Simulation summary

A (010) slab of WNiO₄ (space group P2₁/c) (7.0 Å thick film) was studied in HSE06, where its largest atomic spin magnetic moment equals 1.723 μB.
Within r2SCAN+D3(BJ), a bromine atom occupying a selenium lattice site (site 6 of 6) in GaIn₇Te₂Se₆ (space group Pm) (site fraction 1/12) is found to have a computed largest spacing between adjacent energy levels near the Fermi level of 0.492 eV and a computed energy gap between occupied and unoccupied states of 0.000 eV.